Computed values

* beta-molybdenum monoboride (space group Cmcm): r2SCAN mean imaginary part of the interband dielectric function from 800 to 2500 nm 37